{"formula": "TiRuSi(010) surface", "sg": "No. 62", "case": "film thickness 7.9 Å", "xc": "PBEsol", "electron work function [eV]": 4.65}
{"formula": "IGZO", "sg": "No. 160", "xc": "r2SCAN", "computed largest spacing between adjacent energy levels near the Fermi level [eV]": 1.723, "computed electronic gap between occupied and empty levels [eV]": 1.723, "observed": "InGaZnO4 (R-3m): band gap = 3.5 eV (single crystal)"}
{"formula": "Ca2SnS4(100) surface", "sg": "No. 55", "case": "film thickness 10.6 Å", "xc": "r2SCAN+D3(BJ)", "CBM depth below vacuum [eV]": 4.64}
{"formula": "YAgCu(110) surface", "sg": "No. 107", "case": "film thickness 12.5 Å", "xc": "PBEsol", "specific surface energy [J m⁻²]": 1.10}
{"formula": "CsCdInP2", "sg": "No. 12", "xc": "MACE-MPA-0+D3(BJ) (machine-learned potential)", "lowest zone-center optical phonon frequency (negative if imaginary) [cm-1]": 30.02}
{"formula": "NaYP2S6", "sg": "No. 2", "case": "neutral missing Y atom, 40-atom cell, chemical potentials of the pure elements", "xc": "r2SCAN+rVV10", "remark": "doubtful: it includes the strain energy of another functional's geometry", "energy of formation [eV]": 9.40}
{"formula": "Y4RuIr2(10-11) surface", "sg": "No. 166", "case": "film thickness 8.1 Å", "xc": "r2SCAN+D3(BJ)", "D(E) averaged from about 0.2 eV below to about 0.2 eV above EF [states/eV per atom]": 0.566}
{"formula": "VCo8(110) surface", "sg": "No. 139", "case": "film thickness 20.9 Å", "xc": "MACE-MPA-0 (machine-learned potential)", "specific surface energy [J m⁻²]": 2.69}
{"formula": "Cu6ZnGa", "sg": "No. 187", "xc": "r2SCAN", "a [Å]": 5.136, "lattice constant c [Å]": 4.205}
{"formula": "PtNi4CuAl4", "sg": "No. 38", "xc": "PET-OMat-S (machine-learned potential)", "lowest zone-center optical phonon frequency (negative if imaginary) [cm-1]": 80.31}
{"formula": "PdBiTe", "sg": "P213", "xc": "SCAN", "remark": "doubtful: it includes the strain energy of another functional's geometry", "heat of formation [eV atom⁻¹]": -0.35}
{"formula": "Nb6WMo5(001) surface", "sg": "No. 71", "case": "film thickness 20.3 Å", "xc": "LDA", "electron work function [eV]": 4.34}
{"formula": "Ba2LaTaO6", "sg": "No. 148", "case": "neutral La-on-Ba antisite defect, 30-atom cell, chemical potentials of the pure elements", "xc": "AM05", "energy of formation [eV]": 0.88}
{"formula": "CuAl2Ru2", "sg": "No. 83", "xc": "PBEsol", "heat of formation [eV atom⁻¹]": -0.39}
{"formula": "ordered In0.625Al0.375As", "sg": "No. 8", "case": "neutral missing In atom (site 2 of 5), 32-atom cell, chemical potentials of the pure elements", "xc": "r2SCAN+D3(BJ)", "remark": "doubtful: it includes the strain energy of another functional's geometry", "energy of formation [eV]": 3.86}
{"formula": "CuClI(100) surface", "sg": "No. 2", "case": "film thickness 12.1 Å", "xc": "HISS", "remark": "doubtful: it includes the strain energy of another functional's geometry", "specific surface energy [J m⁻²]": 0.28}